First-principles data

WTiHfSi6 (P2) by r2SCAN meta-GGA => mean distance between the hafnium site and the 10 closest atoms 2.710 Å
NiHfGe2Si2 (C2) by DFT (PBEsol) => mean distance between the hafnium site and the 10 closest atoms 2.737 Å